Task: estimate the DFT (r2SCAN) result for ordered In3.5Ga1.5Sn (P2/m, no. 10).
Answer: worst-axis ρ0λ 20.0 ×10⁻¹⁶ Ω m²

Q: What does DFT (r2SCAN) give for BaPd6As4 (P-6m2)?
A: The worst-axis ρ0λ is 18.0 ×10⁻¹⁶ Ω m².

Q: What does DFT (r2SCAN) give for TiInCuSe3 (Cmcm, no. 63)?
A: The worst-axis ρ0λ is 885 ×10⁻¹⁶ Ω m².

Task: estimate the r2SCAN+rVV10 result for Ba4Sn2Bi5 (P2/m).
Answer: worst-axis ρ0λ 45.8 ×10⁻¹⁶ Ω m²

Task: estimate the DFT (r2SCAN) result for Ga4AuY5 (P4/mmm, no. 123).
Answer: worst-axis ρ0λ 56.5 ×10⁻¹⁶ Ω m²

Task: estimate the DFT (r2SCAN) result for Mg4CuAg3 (P4/mmm).
Answer: worst-axis ρ0λ 10.6 ×10⁻¹⁶ Ω m²

Task: estimate the DFT (r2SCAN) result for YMg5Cu2 (Immm).
Answer: worst-axis ρ0λ 11.7 ×10⁻¹⁶ Ω m²

Task: estimate the DFT (r2SCAN) result for Ga2Au2Mg2Y (R-3m, no. 166).
Answer: worst-axis ρ0λ 12.4 ×10⁻¹⁶ Ω m²

Q: What does r2SCAN+rVV10 give for Bi3SnBa2 (Pnma, no. 62)?
A: The worst-axis ρ0λ is 118 ×10⁻¹⁶ Ω m².

Task: estimate the DFT (r2SCAN) result for Ag5Mg4 (Immm, no. 71).
Answer: worst-axis ρ0λ 11.7 ×10⁻¹⁶ Ω m²

Q: What does DFT (r2SCAN) give for Ga4PtIrSc2 (Amm2, no. 38)?
A: The worst-axis ρ0λ is 17.8 ×10⁻¹⁶ Ω m².

Q: What does DFT (r2SCAN) give for HgMnIO6 (C2)?
A: The worst-axis ρ0λ is 297 ×10⁻¹⁶ Ω m².

Q: What does DFT (r2SCAN) give for FeCr3Ta4 (Pmmm, no. 47)?
A: The worst-axis ρ0λ is 14.1 ×10⁻¹⁶ Ω m² and the transport spin polarisation is -5 %.

Q: What does DFT (r2SCAN) give for Ga3IrMg3Ge2 (P-62m, no. 189)?
A: The worst-axis ρ0λ is 14.1 ×10⁻¹⁶ Ω m².

Task: estimate the DFT (r2SCAN) result for Ni2CoSc2 (Immm, no. 71).
Answer: worst-axis ρ0λ 40.8 ×10⁻¹⁶ Ω m²

Task: estimate the DFT (r2SCAN) result for ordered Mg0.75Zn0.25 (Cmcm, no. 63).
Answer: worst-axis ρ0λ 13.9 ×10⁻¹⁶ Ω m²